Calculated properties

Crystal, Space group, System, experiment, Functional, Remark, Result
amorphous In-Ga-Zn-O (In:Ga:Zn = 1:3:6), -, "O atom (neighbours Ga at 1.84 Å (which has 4 O), Zn at 1.96 Å (3 O), Zn at 2.09 Å (5 O), Zn at 2.23 Å (4 O); 2.83 Å from the defect) at an O vacancy holding one H (charge +1; as H on metal; the missing O was bonded to 1 Ga and 3 Zn; nearest metals Ga at 1.8 Å, Zn at 2.0 Å, Zn at 2.3 Å, Zn at 2.8 Å and Ga at 3.4 Å)", -, r2SCAN, "not checked against measurements; a learned potential made the glass; without the cell's charged background, about 0.2 eV higher per unit of positive charge; with the core hole its sign may differ", "initial-state chemical shift of the O 1s binding energy from its mean in the defect-free film 0.04 eV; O 1s binding energy shift in the initial-state approximation, relative to the same atom without the defect 0.48 eV"
4H-SiC, P63mc, "Be on Si's site next to N on C's site, 4H polytype, charge 0, spin 1/2, on the hexagonal site of C and the hexagonal site of Si, about Cs symmetry, nucleus: Si with 4 C at 1.86 to 1.91 Å, 1.86 Å from the atom with the most spin, mean of 2 alike", -, HSE06, the isotropic part lacks core polarization, ²⁹Si principal hyperfine coupling constant (smallest in magnitude) 23.0 MHz; intermediate-magnitude principal value of the ²⁹Si hyperfine tensor 25.9 MHz; silicon-29 hyperfine interaction along the principal axis of strongest coupling 27.6 MHz
an As vacancy near the interface of Al2O3 on As-terminated GaAs(001), -, "6.5 Å into the GaAs from interface 1, the upper As-terminated (001) face of GaAs against Al2O3, at a site bonded to 4 Ga", -, HISS, one site in one model; one charge is only metastable; the same calculation in HSE06 missed its lab check, defect transition level (+2/+1) above EV of GaAs -0.12 eV
Ni, Fm-3m, "(132) surface, unreconstructed, vicinal to (111)", Ni (Fm-3m): work function = 5.22 eV, RPBE on rescaled PBEsol geometries, not checked against measurements, WF 4.39 eV
B1 PbS, -, "Mo at an interstitial site (Mo_i), growth conditions chosen to minimise the dopant's formation energy, Mo chemical potential -0.3 eV referenced to the element", -, r2SCAN+rVV10 with HSE06 band edges, a lower state may be missing; not checked against measurements, E_form at the VBM (q = +5) 1.57 eV; E_form at the VBM (q = +4) 1.36 eV; E_form at the VBM (q = +3) 1.82 eV; E_form at the VBM (q = +2) 2.44 eV; E_form at the VBM (q = +1) 3.12 eV; defect formation energy E^f for a mid-gap Fermi level 2.97 eV
gaseous TiCl3(NMe2), -, name: trichloro(dimethylamido)titanium, -, binary-encounter-Bethe (BEB) theory on G0W0 levels//ωB97X-D3(BJ), not checked against measurements, "kiz (Maxwellian, Te = 2 eV) 4.2e-16 m³/s; kiz (Maxwellian, Te = 3 eV) 4e-15 m³/s; kiz (Maxwellian, Te = 5 eV) 2.8e-14 m³/s; kiz (Maxwellian, Te = 10 eV) 1.5e-13 m³/s"
GaSb-I, -, "Br dopant on a Sb site (Br_Sb), each chemical potential set to the energy per atom of the pure element", -, r2SCAN+rVV10 with HSE06 band edges, an unsure finite-size correction; not checked against measurements, defect formation energy E^f for a mid-gap Fermi level 1.14 eV; thermodynamically stable charge state at EF = E_VBM + Eg/2 2 e
α-cristobalite SiO2(101) with 4.9 single silanols per nm², -, "band of the Ru-N stretch of NH2 bonded to N and Ru (mixed with the skeletal bend at NH bonded to N and Ru; one mode per cell) at the reacting site after the step O-Ru(EtCp)* + N2H4 → O-Ru(NHNH2)* + EtCpH (earlier: Ru(EtCp)(dmpd) binds at O-H and loses dmpd as Hdmpd; dmpd = 2,4-dimethylpentadienyl), 1.6 nm² cell", -, r2SCAN+rVV10, "such values missed their lab check in r2SCAN+rVV10; the product may have lower forms; less sure, as it couples to atoms that were held", wave number (harmonic) 453 cm^-1; ν̃_harm with H replaced by ²H 417 cm^-1
polar orthorhombic (Pca21) Hf0.5Zr0.5O2 with Ba on 3.12% of the cation sites and compensating vacancies on 1.56% of the O sites, -, "clamped to the polar phase's (111) plane at 0% biaxial strain, in its own lowest orientation, one quasi-random Zr16Hf15BaO63 cell", -, PBEsol, not checked against measurements, shortest cell edge in the pseudocubic setting 5.040 Å; intermediate pseudocubic lattice parameter 5.080 Å; largest of the three pseudocubic cell lengths 5.261 Å
gaseous NiMe2(cod), -, "name: (1,5-cyclooctadiene)dimethylnickel", -, G0W0@ωB97X-D3(BJ)//ωB97X-D3(BJ), not checked against measurements, "ionization energy of occupied level 19, counted from the highest, degenerate levels grouped 15.3 eV; ionization energy of occupied level 20, counted from the highest, degenerate levels grouped 15.9 eV; ionization energy of occupied level 21, counted from the highest, degenerate levels grouped 16.8 eV; ionization energy of occupied level 22, counted from the highest, degenerate levels grouped 17.8 eV; ionization energy of occupied level 23, counted from the highest, degenerate levels grouped 18.5 eV; ionization energy of occupied level 24, counted from the highest, degenerate levels grouped 20.1 eV"
bare Cu(111) surface, -, "surface Cu atom (bonded to 9 Cu, and to Mo of the adsorbate; 0.2 Å below the adsorbate-free surface's top heavy atom) beside the adsorbed product of the step MoCl4* → MoCl3* + Cl* (earlier: MoCl5 dissociates at its bond to Cl), at a coverage of 1.14/nm²", -, RPBE ΔSCF on r2SCAN+rVV10 geometries, "its lab check passed, but had no case like this; the product may have lower forms", "Cu 2p3/2 core-level binding energy (CLBE, Fermi-level reference, aligned to one measured peak) 933.01 eV; ΔEB(Cu 2p3/2) relative to the substrate line 0.20 eV"
amorphous In-Ga oxide (In:Ga = 2:1), -, "O atom (bonded to 4 In at 2.13 to 2.45 Å), defect-free, quenched sample 7", -, LAK on r2SCAN geometries, such values missed their lab check; a learned potential made the glass, ¹⁷O C_Q 1.44 MHz
In2O3 with an amorphous structure, -, "reaction In-O + H2 → In-H + H-O of one molecule with one In-O bond, one typical reaction site, bond length 2.24 Å, first shell of the attacked In: 6 O, of the leaving O: 4 In at 97°, 99° and 111° to the bond", -, r2SCAN+rVV10, not checked against measurements; a learned potential made the glass; the search is unsure in glasses with a metal, ΔE(free molecule + empty glass → pre-reaction complex) 1.39 eV
vacant O site near the boundary between non-crystalline HfO2 and non-crystalline SiO2 (model 2), -, "5.4 Å into the amorphous HfO2 from interface 1, total charge 0, reaction: among the atoms of the O vacancy + H2, a step that breaks Hf-H, Hf-H, Hf-H and Hf-O and forms Hf-H, Hf-H, Hf-O, Hf-H and Hf-O", -, HSE06, one path at one site in one model; a more direct path may be much lower; not checked against measurements, ΔE‡ (forward) 1.16 eV; energy of the transition state relative to the final state 1.13 eV
monoclinic ZrO2, "P21/c, No. 14", "Cl–Ta defect pair (Cl_O–Ta_Zr), charge -1, spin 1/2, on the O site with 3 Zr at a mean 2.09 Å, about C1 symmetry, nucleus: Zr with 6 O at 2.03 to 2.26 Å and 1 Cl at 2.60 Å, 3.64 Å from the atom with the most spin", -, DD-PBE0 on HSE06 geometries, hardly checked against measurements for such a metal; this charge is never the stable one; the isotropic part is numerically unsure by about 3 MHz; the isotropic part lacks core polarization, isotropic hyperfine parameter a for zirconium-91 -14.0 MHz
isolated silver adatom on a two-layer pseudomorphic silver film on the (0001) surface of ruthenium, -, -, -, RPBE, "the same calculation in r2SCAN+rVV10 missed its lab check on metal adatoms; a lower site may have been missed; the adatom is metastable, as it's lower once it enters or rearranges the surface; the added element's arrangement is assumed", "adatom adsorption energy, E_ads = E(slab+atom) − E(slab) − E(atom) -2.379 eV"
"amorphous Si2N2O surface bearing 1.7 NH2, 3.4 OH and 3.4 NH nm⁻²", -, "O atom (in C2HF3O2; bonded to C, and to Si of the surface) of reacted CF3COOH (inserted into a surface Si-N bond), at a coverage of 0.85/nm²", -, r2SCAN ΔSCF on r2SCAN+rVV10 geometries, "its lab check passed, but had no case like this; one small patch, and a learned potential made the glass; the surface is metastable, as it has a lower form; other products may be lower", "O 1s core ionization energy (relative to the vacuum level of the surface with no adsorbate, calibrated using one experimental peak) 537.54 eV; ΔEB(O 1s) relative to the substrate line 1.19 eV; O 1s core-level shift excluding final-state screening, relative to the same line of the substrate 0.83 eV; ΔBE_final(O 1s) vs. substrate peak 0.36 eV"
zinc blende InP, -, "B–H defect pair (B_In–H_i), charge state +1", -, r2SCAN, "such values missed their lab check, which had only other elements; one k-point can split like atoms by about 0.3 eV", "ΔEB(P 2p) relative to the perfect crystal (initial state, mean of 3 atoms 2.3 Å from the defect centre) 0.70 eV; defect-induced change in the 2p binding energy of one phosphorus atom 2.5 Å from the center of the defect (initial-state model, relative to the perfect crystal) 0.41 eV; indium 3d initial-state chemical shift in binding energy, referenced to the perfect lattice and averaged over the 3 atoms in the lower-valued of 2 distinct sets lying 4.0 Å from the centre of the defect 0.14 eV; initial-state In 3d core-level binding energy shift relative to the pristine crystal, averaged over 5 atoms at 4.0 Å from the defect center (higher value of 2 inequivalent site types at that distance) 0.45 eV; ΔEB(In 3d) relative to the perfect crystal (initial state, mean of 3 atoms 4.5 Å from the defect centre) 0.34 eV"
hydrogen interstitial (H_i) in amorphous Sn-Zn oxide with Sn:Zn = 1:2, -, "N = 154 atoms, sample 3", -, HSE06 + transition-state theory with r2SCAN prefactors, "a learned potential made the glass; the activation energy is too high, to judge by measurements on In-Ga-Zn oxides", "log10 of the defect diffusion coefficient in cm²/s at 100 °C, with the Fermi level at the CBM and trapping at charge -1 -17.3; log10 of the defect diffusion coefficient in cm²/s at 200 °C, with the Fermi level at the CBM and trapping at charge -1 -13.9; log10 of the defect diffusion coefficient in cm²/s at 300 °C, with the Fermi level at the CBM and trapping at charge -1 -11.7; log10 of the defect diffusion coefficient in cm²/s at 400 °C, with the Fermi level at the CBM and trapping at charge -1 -10.2"
gaseous RuCpMe(CO), -, name: carbonyl(cyclopentadienyl)(methyl)ruthenium, -, binary-encounter-Bethe (BEB) theory on G0W0 levels//ωB97X-D3(BJ), not checked against measurements, "kiz (Maxwellian, Te = 2 eV) 1.3e-15 m³/s; kiz (Maxwellian, Te = 3 eV) 8.1e-15 m³/s; kiz (Maxwellian, Te = 5 eV) 4.2e-14 m³/s; kiz (Maxwellian, Te = 10 eV) 1.9e-13 m³/s"
amorphous InGaZnO4 with 6.9 OH/nm², -, "band of the bend of OH bonded to Al and In (the higher in wavenumber of 2 such; one mode per cell) at the reacting site before the step O-AlCl2* + H2O → O-AlCl(OH)* + HCl (earlier: AlCl3 monomer binds at O-H and loses Cl as HCl), lateral cell size 1.2 nm²", -, PBEsol, "such values missed their lab check in r2SCAN+rVV10; one small patch, and a learned potential made the glass", wave number (harmonic) 1222 cm^-1
single Co adatom on Ta(110) with 0.25 ML Ga substituted into the top layer, -, -, -, r2SCAN+rVV10, this method missed its lab check on metal adatoms; the added element's arrangement is assumed, "adatom adsorption energy, E_ads = E(slab+atom) − E(slab) − E(atom) -4.581 eV"
ZrSiO4 with an amorphous structure, -, "one N2 molecule, at one cell's bottleneck, in a ring of 1 Zr, 6 Si and 7 O atoms, centred 1.69 Å from the nearest atom of the undisturbed glass, closest contact N to O 2.46 Å, at the transition state", -, r2SCAN+rVV10, a learned potential made the glass, total Bader charge of the molecule -0.06 e; intramolecular bond distance 1.115 Å; maximum atomic displacement of the glass 0.89 Å; deformation energy of the glass 0.77 eV
beta-Ga2O3, C2/m, "Zn on Ga's site next to Zn on Ga's site, charge -1, spin 1/2, on the Ga site with 4 O at a mean 1.84 Å and the Ga site with 4 O at a mean 1.84 Å, about Cs symmetry, nucleus: Ga with 6 O at 1.89 to 2.11 Å, 3.54 Å from the atom with the most spin", -, HSE06, -, ⁶⁹Ga quadrupole coupling constant -18.6 MHz; quadrupole asymmetry parameter 0.39; Voronoi spin population of the atom -0.001 electrons
H interstitial in amorphous In-Ga-Zn-O (In:Ga:Zn = 2:3:1), -, "mean of 3 sites, hydroxyl O bonded to 2 In + 1 Zn, EF = E_CBM, relative to ½H2", -, HSE06, a learned potential made the glass; not checked against measurements, formation energy in charge state +1 -0.75 eV
Al3O3N with an amorphous structure, -, "reaction Al-N + NH3 → Al-NH2 + H-N of one molecule with one Al-N bond, at one 1.88 Å bond picked for a low transition state and for a low product, with the attacked Al bonded to 4 O and 1 N, and the leaving N to 4 Al at angles of 89°, 109° and 110° to the bond", -, r2SCAN+rVV10, a learned potential made the glass, calculated Eg(Γ) before the molecule arrives 3.76 eV; calculated HOMO–LUMO gap of the reactant-complex cell at Γ 3.84 eV
diamond cubic Si, "Fd-3m, No. 227", "Sn–Cl defect pair (Sn_Si–Cl_i), M_tot = 0 μ_B at q = +1, M_tot = 1 μ_B at q = 0", -, HISS, the pair isn't bound at some charges; this method missed its lab check, (0/+) thermodynamic transition level above the valence band edge 1.37 eV; donor ionization energy (0/+) 0.05 eV
Pca2₁ Hf0.5Zr0.5O2, -, "uniform switching through the tetragonal structure, (101) film, ε_biax = +2%, one quasirandom Hf16Zr16O64 cell", -, LDA, not checked against measurements; the tetragonal structure is distorted, "switching barrier Eb 41.1 meV per formula unit; spontaneous polarisation along c, taken as half the switched charge 51.3 μC/cm²"
HfO2 (hafnium oxide), "Pca21, No. 29", "Y–Zr defect pair (Y_Hf–Zr_Hf), charge +1, spin 1, about C1 symmetry, nucleus: Zr with 7 O at 2.03 to 2.26 Å, part of the defect, 4.37 Å from the atom with the most spin", -, r2SCAN on HSE06 geometries, the electron may be partly the host's own; the isotropic part lacks core polarization; in a test radical the isotropic part was over 25% off the all-electron value, ⁹¹Zr anisotropic hyperfine coupling constant b (A∥ = a + 2b) 0.09 MHz
bare W(110) surface, -, "P atom (bonded to 3 H, and to W of the surface) of intact adsorbed PH3, at a coverage of 0.88/nm²", -, PBEsol ΔSCF on r2SCAN+rVV10 geometries, "not checked against measurements; at best metastable, as a reacted form is lower", EB(P 2p3/2) + Φ(adsorbate-free surface) − EB(P 2p3/2 of P bonded to 3 H in gas-phase PH3) -1.54 eV
a 4-atom Pt cluster on bare wurtzite ZnO(10-10), -, "lowest form found, unreacted with the surface", -, PBEsol, the same calculation in r2SCAN+rVV10 missed its lab check; the intact adatom is only metastable; rests on an intact structure that is metastable against reacting with the surface, "island binding energy per atom with respect to well-separated adatoms (> 0 if bound) 1.35 eV; binding energy of one atom to the rest of the adsorbed cluster, relative to an isolated adatom (positive if bound) 1.77 eV"
SiH4 adsorbed on Mo(321) precovered with 3.6 N(CH3)2 per nm², -, 1.11 nm² cell, -, r2SCAN+rVV10//rev-vdW-DF2, "the same calculation in rev-vdW-DF2 missed its lab check on clean surfaces; an adsorbed state may be short-lived; only a state on top of the layer, and a chemisorbed one may have been missed; it may split as it lands", ΔE_ads (negative for stable adsorption) -0.21 eV